First-principles data

Sn5Si7 (Cm), +2% biaxial strain in the (001) plane, other dimensions held; DFT (r2SCAN); elastic strain energy: 10.06 meV atom⁻¹; average in-plane stress (tensile positive): 3.017 GPa
TiSeTe, sheet; DFT (PBE); E_f: -0.8 eV/atom
AgCaO₂ (#67); DFT (PBEsol); maximum first-shell Ag–neighbour separation r_max: 2.261 Å
TaBiLaKO₆ (#99); DFT (PBE); theoretical band gap: 1.6 eV
SnSi₁₁ (#156), biaxial ε_∥ = -2.25%, (0001) plane; rSCAN; theoretical band gap: 0.0 eV
HfN (hafnium nitride) (#194), at a pressure of 10 GPa; DFT-LDA (remark: doubtful); average v_F: 5.160 10⁵ m/s
InCo₄Eu₇Ge₁₂ (#83); PBE+U; a-axis length: 10.64 Å; cell length c: 4.445 Å
Al₂Ga₃InN₆ (#8), uniaxial [010] strain of -1%; HSE06@PBE; theoretical band gap: 3.0 eV
InBr (indium(I) bromide), sheet; DFT-LDA; EA: 2.7 eV
Ta₂PdS₃Se₃, sheet, in-plane uniaxial ε = +2.4%, ⊥ shortest lattice translation; MACE-MPA-0 (machine-learned potential); elastic strain energy: 5.254 meV atom⁻¹; uniaxial stress as force per unit width (positive for tension): 1.991 N/m
SnMg₂SiO₆ (#146); HSEsol; theoretical minimum direct band gap: 5.060 eV
ZnO (zinc oxide), biaxial ε_∥ = +3%, (112̄0) plane; DFT (PBE); a-axis length: 3.338 Å; cell length c: 5.465 Å; ρ: 5.286 g/cm³; mean nearest-neighbour distance: 2.021 Å; d_min(Zn–first shell): 2.021 Å; maximum first-shell Zn–neighbour separation r_max: 2.038 Å; vs measured: unstrained ZnO (wurtzite, P63mc): a = 3.249, c = 5.207 Å (300 K); unstrained ZnO (zincite, P63mc): density 5.606 g/cm³
Si3GeSn2 (I-4m2), at 3 GPa; GFN1-xTB (tight binding); average volume per atom: 25 Å³/atom
In4Se3S (P-3m1), P-3m1 order with 17% unlike pairs; PBEsol+D3 (remark: doubtful: it includes the strain energy of another functional's geometry); E_f: -0.5 eV/atom
VMoS₄ (#187); r2SCAN+rVV10; density of electronic states g(E) within roughly 0.2 eV on either side of the Fermi level: 0.121 states/eV per atom; degree of spin polarisation around E_F: -52.12 %; maximum local spin moment: 1.000 Bohr magnetons
AlCu (#187), uniaxial [0001] strain of -2.25%; rVV10; density of electronic states g(E) within roughly 0.2 eV on either side of the Fermi level: 0.258 states/eV per atom; average v_F: 8.455 10⁵ m/s; elastic strain energy: 4.525 meV atom⁻¹; uniaxial stress (+ tensile, − compressive): -4.748 GPa
SnHfPb₂O₆ (#225); DFT (r2SCAN); average volume per atom: 14 Å³/atom
ordered Hf₀.₂₅Zr₀.₇₅O₂ (#111), biaxial ε_∥ = -2%, (110) plane; DFT (PBEsol); orientationally averaged electronic relative permittivity ε_r,∞: 5.542; orientationally averaged refractive index in the long-wavelength limit: 2.354
TaLaBa₂O₆ (#12); DFT (PBEsol); mean La-site bond distance (CN = 6): 2.372 Å
ordered Hf₀.₅Ti₀.₅S₂ (#115); r2SCAN+rVV10; theoretical minimum direct band gap: 0.601 eV
hcp niobium; DFT (PBE); density of electronic states g(E) within roughly 0.2 eV on either side of the Fermi level: 1.408 states/eV per atom; average v_F: 4.706 10⁵ m/s
MgCdAsCl (#187); PBE+D3(BJ); average volume per atom: 25 Å³/atom
tetragonal bismuth titanate, initial space group Fmmm, No. 69; SevenNet-l3i5 (machine-learned potential); relative energy vs. the I4/mmm polymorph: 0.00 meV atom⁻¹
ordered AlSe₀.₅S₀.₅ (#31); DFT (PBE); a-axis length: 3.748 Å; unit-cell edge length b: 5.811 Å; cell length c: 9.365 Å; ρ: 2.687 g/cm³; mean nearest-neighbour distance: 2.354 Å; d_min(Se–first shell): 2.435 Å